Calculated properties

Formula; Space group; Functional; Formation energy [eV/atom]; experiment
LuRu2In; Fm-3m, cubic; r²SCAN; -0.24; -
SrZnSb2; P4/nmm, tetragonal; GGA-PBEsol; -0.58; -
LaAu3CdIn3; Pmm2, orthorhombic; r²SCAN; -0.53; -
BaB2O4; R3c; HSE; -2.80; -
Mg3Pd4Tl; Im-3m, cubic; r²SCAN; -0.59; -
VIrGe; Pnma, orthorhombic; r²SCAN; -0.47; -
zincblende GaSb; -; r2SCAN+rVV10; -0.21; formation enthalpy -41.8 kJ/mol, or -0.217 eV/atom (298 K)
InAlTe3; Cc, monoclinic; r²SCAN; -0.50; -
cotunnite-type BaBrCl; -; r²SCAN; -2.78; -
HfZrN2; P63/mmc, hexagonal; r²SCAN; -1.97; -
Sr(N3)Cl; P21/m, monoclinic; r2SCAN+rVV10; -1.10; -
HoCuS2; Pnma, orthorhombic; r2SCAN+rVV10; -1.62; -